Compound; System; Functional; Remark; Result
non-crystalline InGaZnO4; "O atom (bonded to 1 Ga and 2 Zn; 3.21 Å from the defect) at interstitial H (charge -1; as a hydroxyl; nearest metals Zn at 2.3 Å, Zn at 2.5 Å, Zn at 2.6 Å, In at 2.7 Å and Ga at 3.3 Å)"; LAK on r²SCAN geometries; "such values missed their lab check; a learned potential made the glass; it may ionize in a larger cell; metals trap two of the electrons, and in HSE06 such forms are almost never as stable as charge +1"; ¹⁷O quadrupole coupling constant (C_Q) 4.26 MHz
amorphous InGaZnO_x (In/Ga/Zn molar ratio 3/1/1); O atom (bonded to 3 In and 1 Zn at 2.05 to 2.15 Å), pristine, quenched model 1; LAK on r²SCAN geometries; "such values missed their lab check; a learned potential made the glass"; ¹⁷O quadrupole coupling constant (C_Q) 3.45 MHz
amorphous InGaZnO_x (In/Ga/Zn molar ratio 1/4/1); O atom (bonded to 3 Ga at 1.80 to 1.93 Å), pristine, quenched model 2; HSE06 on r²SCAN geometries; "such values missed their lab check; a learned potential made the glass"; ¹⁷O quadrupole coupling constant (C_Q) 4.23 MHz
amorphous InGaZnO_x (In/Ga/Zn molar ratio 5/1/6); "O atom (bonded to 2 In and 2 Zn; to 1 In and 2 Zn without the defect; 2.97 Å from the defect) at an O vacancy holding two H (charge +2; as one H on metal and a hydroxyl; the missing O was bonded to 2 In and 1 Ga; nearest metals Ga at 1.7 Å, In at 2.1 Å, Zn at 3.2 Å, In at 3.3 Å and Zn at 3.4 Å)"; r2SCAN; "such values missed their lab check; a learned potential made the glass"; "¹⁷O quadrupole coupling constant (C_Q) -3.70 MHz; quadrupolar asymmetry 0.52"